crystal & system & theory & remark & E_coads (both molecules before reaction, negative when bound) [eV] & ΔE_rxn with reactants and products at infinite separation [eV] \\
\hline
a-SiO2 with 4.1 surface OH sites per nm² & etch step (*O)2SiF2 + H2O(g) + H2O(g) → (*O)SiF2(OH) + *OH + H2O(g) (H2O breaking the Si-O back bond, with a second H2O as the proton's relay; once the site has reacted with 1 HF), at the Si atom initially bonded to two F (1.57, 1.58 Å) and two O (1.60, 1.61 Å), 1.61 Å bond cleaved, 1.45 nm² surface cell & r2SCAN+rVV10 & not checked against measurements; one patch of a glass that a learned potential made; one site of one small amorphous model; the surface is metastable, as it has a lower form & -1.45 & -0.53 \\